Calculated properties

[r²SCAN] Er in contact with Si (110): γ_int = -1.10 J/m²
[r²SCAN] Lu5Si3 on ZnO(000-1): γ_int = -5.41 J/m²
[r²SCAN] Fe2As on GaN(0001): γ_int = 1.38 J/m²
[r²SCAN] MgEr in contact with AlGaN2 (000-1): γ_int = -1.64 J/m²
[r²SCAN] ScCo2 in contact with 6H-SiC (0001): γ_int = 1.35 J/m²
[r²SCAN] NiSi2 in contact with InAlP2 (001): γ_int = 0.68 J/m²
[r²SCAN] Ni in contact with 6H-SiC (000-1): γ_int = 0.64 J/m²
[r²SCAN] VN on InAlP2(110): γ_int = 1.31 J/m²
[r²SCAN] ErPt3 in contact with CdZnTe2 (110): γ_int = 0.50 J/m²
[r²SCAN] CuSe2 on 3C-SiC(001): γ_int = 0.61 J/m²
[r²SCAN] YSn3 on ZnTe(110): γ_int = -0.14 J/m²
[r²SCAN] PdSb2 on BAs(001): γ_int = 0.58 J/m²
[r²SCAN] ErS in contact with ZnO (000-1): γ_int = -3.36 J/m²
[r²SCAN] MoN on Ga2AsSb(110): γ_int = -0.07 J/m²
[r²SCAN] VSn2 in contact with ZnO (0001): γ_int = -0.97 J/m²
[r²SCAN] Yb3Ge5 in contact with Ge (111): γ_int = 0.53 J/m²
[r²SCAN] HfNi2Ga on In2AsP(110): γ_int = 0.11 J/m²
[r²SCAN] Yb3Ge5 in contact with AlAs (001): γ_int = 0.05 J/m²
[r²SCAN] CuS in contact with GaN (000-1): γ_int = 0.64 J/m²
[r²SCAN] TiAl on InGaAs2(110): γ_int = 0.36 J/m²
[r²SCAN] TaN in contact with CdSe (000-1): γ_int = 0.32 J/m²
[r²SCAN] LaGe in contact with InGaP2 (001): γ_int = -0.64 J/m²
[r²SCAN] HfMo2 in contact with AlGaN2 (0001): γ_int = 0.16 J/m²
[r²SCAN] TaN in contact with AlP (110): γ_int = 0.54 J/m²
[r²SCAN] Zr in contact with Ga2AsSb (110): γ_int = -1.48 J/m²
[r²SCAN] Fe in contact with β-Ga2O3 (100): γ_int = 1.44 J/m²
[r²SCAN] Ti3Cu4 in contact with AlGaSb2 (001): γ_int = 0.41 J/m²
[r²SCAN] Mg2Er in contact with AlGaN2 (10-10): γ_int = -0.97 J/m²
[r²SCAN] Hf2Ga in contact with In2AsP (001): γ_int = -0.15 J/m²
[r²SCAN] TaN in contact with Ga2AsSb (001): γ_int = 0.74 J/m²
[r²SCAN] Co on CdSe(000-1): γ_int = 1.28 J/m²
[r²SCAN] CuS2 on GaN(0001): γ_int = 0.54 J/m²